DFT results

Within HSE, Sr3V2O8 (R-3m) (+3% biaxial strain in the (0001) plane) (remark: doubtful) is found to have an orientationally averaged effective hole mass (harmonic average) of 2.425 m_0.

2H-BaNiO3 (P6_3/mmc) (biaxially strained by +2% in the (0001) plane) was studied in r²SCAN (remark: doubtful), where its orientationally averaged effective hole mass (harmonic average) equals 2.359 m_0.

RaO (P6_3/mmc) was studied in MS0 (remark: doubtful), where its orientationally averaged effective hole mass (harmonic average) equals 1.093 m_0.

Within r2SCAN+D4, SrO2 (Pa-3) is found to have an orientationally averaged effective hole mass (harmonic average) of 1.663 m_0.

C32H30O8S2 (P-1) (at 2 GPa) was studied in rVV10 (remark: doubtful), where its orientationally averaged effective hole mass (harmonic average) equals 5.904 m_0.

Within r²SCAN, Ge6SSe3Te2 (P3m1) (biaxially strained by +3% in the (0001) plane) is found to have an orientationally averaged effective hole mass (harmonic average) of 0.178 m_0, an energy relative to the unstrained structure of 12.36 meV per atom and a mean in-plane normal stress in the tension-positive convention of 2.700 GPa.

CAtN (R3m) was studied in LDA (remark: doubtful), where its orientationally averaged effective hole mass (harmonic average) equals 1.114 m_0.

Within r2SCAN-L, PbB2O4 (Cccm) is found to have an orientationally averaged effective hole mass (harmonic average) of 1.657 m_0 and a median optical transition energy of 8.199 eV.

LaYO3 (R-3) (biaxially strained by -0.75% in the (11-20) plane) was studied in r²SCAN (remark: doubtful), where its orientationally averaged effective hole mass (harmonic average) equals 1.473 m_0.

Cs3K2AgSb2 (R-3m) ((10-10) biaxial strain, ε_∥ = -3.6%, ε_⊥ = 0) was studied in r²SCAN (remark: doubtful), where its orientationally averaged effective hole mass (harmonic average) equals 1.235 m_0.

Na5H4F (R-3m) (+1% biaxial strain in the (0001) plane, other dimensions held) was studied in mBJ, where its orientationally averaged effective hole mass (harmonic average) equals 4.945 m_0.

Within r2SCAN+D3(BJ), β-PbO (Pbcm) (at 2 GPa) (remark: doubtful) is found to have an orientationally averaged effective hole mass (harmonic average) of 1.950 m_0.

Li2TlAsI6 (R-3) was studied in GGA-PBEsol, where its orientationally averaged effective hole mass (harmonic average) equals 0.383 m_0, its arithmetic mean of the Voigt and Reuss shear moduli equals 8.04 GPa, its VRH-averaged elastic modulus E equals 20.03 GPa, its second-order elastic constant C11 equals 30.68 GPa and its second-order elastic constant C12 equals 9.54 GPa.

Within r²SCAN, Al2B4As3PSb2 (Cm) (+3% [010] uniaxial strain) is found to have an orientationally averaged effective hole mass (harmonic average) of 0.254 m_0, an energy relative to the unstrained structure of 8.671 meV per atom and a longitudinal stress in uniaxial tension (+) or compression (−) of 5.047 GPa.

Ti2P2O9 (P21/c) (-1.6% uniaxial strain along [010]) was studied in GGA-PBEsol (remark: doubtful), where its orientationally averaged effective hole mass (harmonic average) equals 5.328 m_0.

Within r²SCAN, In3GaAl2As6 (C222) is found to have an orientationally averaged effective hole mass (harmonic average) of 0.138 m_0.

Within rVV10, C2H6Hg2O6Se2 (C2/c) (at 6 GPa) is found to have an orientationally averaged effective hole mass (harmonic average) of 1.559 m_0.

Ag3CuS2 (I4_1/a) was studied in AM05 (remark: doubtful), where its orientationally averaged effective hole mass (harmonic average) equals 0.683 m_0.

Mg3Zn3Se5Te (P3m1) was studied in LDA, where its orientationally averaged effective hole mass (harmonic average) equals 0.305 m_0.

Within r²SCAN, ZnTa2O6 (C2) (-2.4% biaxial strain in the (001) plane) (remark: doubtful) is found to have an orientationally averaged effective hole mass (harmonic average) of 1.805 m_0.

Within GGA-PBEsol, R-phase BiFeO3 (sheared by +6.75% between the [1-100] and [0001] axes) (remark: doubtful) is found to have an orientationally averaged effective hole mass (harmonic average) of 1.812 m_0.

SiSSe (Ima2) was studied in rVV10, where its orientationally averaged effective hole mass (harmonic average) equals 1.524 m_0.

ordered Hf0.25Ti0.75O2 (Cm) (biaxially strained by -1% in the (001) plane) was studied in GGA-PBEsol, where its orientationally averaged effective hole mass (harmonic average) equals 2.947 m_0, its energy relative to the unstrained structure equals 2.181 meV per atom and its mean in-plane normal stress in the tension-positive convention equals -2.663 GPa.

wadsleyite-type Zn2SiO4 (biaxially strained by -3.6% in the (100) plane) was studied in GGA-PBEsol, where its orientationally averaged effective hole mass (harmonic average) equals 1.155 m_0, its energy relative to the unstrained structure equals 26.03 meV per atom and its mean in-plane normal stress in the tension-positive convention equals -11.77 GPa.